Simulation summary

compound	symmetry	method	mean density of states in a window of roughly ±0.4 eV centred on E_F [states/eV per atom]	highest zone-center phonon frequency of the computed cell [cm^-1]
Ga4P3N	Pm-3m, No. 221	r2SCAN meta-GGA	0.425	331.5